Simulation summary

reaction Ru(CH3C(CH)CHC(CH2)CH3)(dmpd)* → Ru(dmpd)* + CH3C(CH)CHC(CH2)CH3* on Ru(10-15), dmpd: 2,4-dimethylpentadienyl / harmonic transition-state theory on rev-vdW-DF2 (remark: this method missed its lab check on barriers; the barrier may be far too high, as the path may not begin at the reactant's lowest pose) / log10(kf/s⁻¹) at 200 °C: 1.9 / log10(kf/s⁻¹) at 300 °C: 4.0 / log10(kf/s⁻¹) at 400 °C: 5.5 / 300 °C reverse rate constant per site at unit coverages, log10(k/s⁻¹): -0.6